Computed values

* PtCuZn in I4mm, tetragonal: SCAN volume per atom 13.0 Å³ per atom
* Sc4GaPS2 in P2/m, monoclinic: PET-OMat-S (machine-learned potential) volume per atom 18.9 Å³ per atom
* ordered Zr0.5Hf0.5N in R-3m, rhombohedral: r2SCAN volume per atom 11.8 Å³ per atom
* RbLuTe2 in P6_3/mmc, hexagonal: PET-MAD-S 1.6 (machine-learned potential) volume per atom 35.9 Å³ per atom